When Ca5Au2In [I4/mcm] is calculated with r²SCAN, the Re(ε) at 633 nm is -8.9 and the absorptive part ε2 of the complex permittivity for 633 nm light is 11.
When MgCu2Ga4 [#12] is calculated with r²SCAN, the Re(ε) at 633 nm is -23 and the absorptive part ε2 of the complex permittivity for 633 nm light is 35.
When Nb4GaC2 [#63] is calculated with r²SCAN, the Re(ε) at 633 nm is 0.63 and the absorptive part ε2 of the complex permittivity for 633 nm light is 22.
When YSc2Te4 [#12] is calculated with r²SCAN+rVV10, the Re(ε) at 633 nm is 9.9 and the absorptive part ε2 of the complex permittivity for 633 nm light is 3.8.
We ran r²SCAN+rVV10 on CuGeSe3 [#11] and found that its Re(ε) at 633 nm is 6.1 and its absorptive part ε2 of the complex permittivity for 633 nm light is 7.6.
When BaPd2Al [#194] is calculated with r²SCAN, the Re(ε) at 633 nm is -3.2 and the absorptive part ε2 of the complex permittivity for 633 nm light is 7.0.
We ran r²SCAN on La2Ir4InSb3 [P-4m2] and found that its Re(ε) at 633 nm is 5.2 and its absorptive part ε2 of the complex permittivity for 633 nm light is 14.
We ran r²SCAN on Zr2FeAg [#123] and found that its Re(ε) at 633 nm is 0.50 and its absorptive part ε2 of the complex permittivity for 633 nm light is 17.
When CaMg2Cu4 [#139] is calculated with r²SCAN, the Re(ε) at 633 nm is -18 and the absorptive part ε2 of the complex permittivity for 633 nm light is 9.9.
We ran r²SCAN+rVV10 on ZnInBi [#216] and found that its Re(ε) at 633 nm is -15 and its absorptive part ε2 of the complex permittivity for 633 nm light is 23.
When Zr2Al5Si [#55] is calculated with r²SCAN, the Re(ε) at 633 nm is -8.4 and the absorptive part ε2 of the complex permittivity for 633 nm light is 14.
When La4AgN [#59] is calculated with r²SCAN, the Re(ε) at 633 nm is -3.9 and the absorptive part ε2 of the complex permittivity for 633 nm light is 13.
When Sc3HfPd4 [#166] is calculated with r²SCAN, the Re(ε) at 633 nm is -5.2 and the absorptive part ε2 of the complex permittivity for 633 nm light is 6.4.
When Hf2ZnIn [I4/mmm] is calculated with r²SCAN, the Re(ε) at 633 nm is -0.05 and the absorptive part ε2 of the complex permittivity for 633 nm light is 16.
We ran r²SCAN on Ca3TaNb2N6 [#12] and found that its Re(ε) at 633 nm is 4.3 and its absorptive part ε2 of the complex permittivity for 633 nm light is 1.9.
We ran r²SCAN on Ca2NiZn3Ga4 [#115] and found that its Re(ε) at 633 nm is -13 and its absorptive part ε2 of the complex permittivity for 633 nm light is 16.